DFT results

reaction iPr-amd* → CH3CH(CH3)NC(CH3)N* + CH3CHCH3* on Al/Cu-terminated θ-CuAl2(101), iPr-amd: N,N'-diisopropylacetamidinate | optB88-vdW//rev-vdW-DF2 (remark: not checked against measurements) | reaction energy with each species adsorbed separately -0.50 eV
the reaction SiClI2* → SiClI* + I* on Co/Si-terminated CoSi2(110) | RPBE//rev-vdW-DF2 (remark: not checked against measurements) | reaction energy with each species adsorbed separately -0.24 eV